{"formula": "the aqueous cleavage of the Si-N bond of SiF3-NHSi(CH3)3 (a cluster model of SiCN) by water (helped by H3PO4)", "case": "3 further explicit waters, etchant at 1 mol/L, an alternative to the lowest path found, associative path", "xc": "PBE0-D3(BJ)/SMD//B3LYP-D4", "remark": "this method missed its lab check; ωB97M-V's Si-N barriers are far below those from measured etch rates", "Gibbs free energy barrier at 25 °C (largest rise from the reactants or any preceding minimum) [kJ mol⁻¹]": 56.6}
{"formula": "hydroxylated monoclinic-phase ZrO2 (-111), bridging OH density 4.5 per nm²", "case": "ordered monolayer of the silanetriol C12H28O3Si (O-H* + R-Si(OH)3 → O-Si(OH)2R* + H2O, R = dodecyl), 4.51 molecules/nm², 2 per cell", "xc": "rev-vdW-DF2", "remark": "not checked against measurements; the silanes aren't cross-linked; includes a rearrangement of the surface", "monolayer formation energy per molecule from the uncoated substrate and the vapor (negative values favorable) [eV]": -1.92, "area-normalized reaction energy with respect to the uncoated substrate and the vapor (negative values favorable) [eV/nm²]": -8.6}